## SrMg14VO16 in Pmmm
r2SCAN+U results
rms displacement along one axis at 0 K (Sr): 0.035 Å
rms displacement along one axis at 0 K (Mg): 0.050 Å
rms displacement along one axis at 0 K (V): 0.037 Å
rms displacement along one axis at 0 K (O): 0.055 Å

## Cs2 O2 Pb1 in P-1, triclinic
r2SCAN+rVV10 results
rms displacement along one axis at 0 K (Cs): 0.047 Å
rms displacement along one axis at 0 K (Pb): 0.040 Å
rms displacement along one axis at 0 K (O): 0.070 Å

## O4 Rh1 Sc1 Zn1 in Imma, orthorhombic
DFT (r2SCAN) results
rms displacement along one axis at 0 K (Zn): 0.041 Å
rms displacement along one axis at 0 K (Sc): 0.042 Å
rms displacement along one axis at 0 K (Rh): 0.030 Å
rms displacement along one axis at 0 K (O): 0.051 Å

## EuI2 in Pbca
r2SCAN+rVV10 results
rms displacement along one axis at 0 K (Eu): 0.043 Å
rms displacement along one axis at 0 K (I): 0.047 Å

## Ba1 Mn1 O6 Rh1 in P312, trigonal
DFT (r2SCAN) results
rms displacement along one axis at 0 K (Ba): 0.040 Å
rms displacement along one axis at 0 K (Mn): 0.038 Å
rms displacement along one axis at 0 K (Rh): 0.033 Å
rms displacement along one axis at 0 K (O): 0.059 Å

## Al1 Co2 Nb2 Sb1 in I-42d, tetragonal
DFT (r2SCAN) results
rms displacement along one axis at 0 K (Nb): 0.033 Å
rms displacement along one axis at 0 K (Co): 0.037 Å
rms displacement along one axis at 0 K (Al): 0.047 Å
rms displacement along one axis at 0 K (Sb): 0.031 Å

## Al8 As7 Sb1 in F-43m, cubic
DFT (r2SCAN) results
rms displacement along one axis at 0 K (Al): 0.052 Å
rms displacement along one axis at 0 K (Sb): 0.038 Å
rms displacement along one axis at 0 K (As): 0.041 Å

## Heusler ScNi2Sn
DFT (r2SCAN) results
rms displacement along one axis at 0 K (Sc): 0.043 Å
rms displacement along one axis at 0 K (Ni): 0.051 Å
rms displacement along one axis at 0 K (Sn): 0.035 Å

## VCoSi in F-43m
DFT (r2SCAN) results
rms displacement along one axis at 0 K (V): 0.037 Å
rms displacement along one axis at 0 K (Co): 0.035 Å
rms displacement along one axis at 0 K (Si): 0.044 Å

## Ag1 Cs1 P1 Se3 in P21/c, monoclinic
r2SCAN+rVV10 results
rms displacement along one axis at 0 K (Cs): 0.053 Å
rms displacement along one axis at 0 K (Ag): 0.054 Å
rms displacement along one axis at 0 K (P): 0.049 Å
rms displacement along one axis at 0 K (Se): 0.051 Å

## Bi3 Ni1 in Pnma, orthorhombic
r2SCAN+rVV10 results
rms displacement along one axis at 0 K (Ni): 0.047 Å
rms displacement along one axis at 0 K (Bi): 0.041 Å

## Au1 F6 Fe1 in R-3, rhombohedral
r2SCAN+U results
rms displacement along one axis at 0 K (Fe): 0.040 Å
rms displacement along one axis at 0 K (Au): 0.031 Å
rms displacement along one axis at 0 K (F): 0.066 Å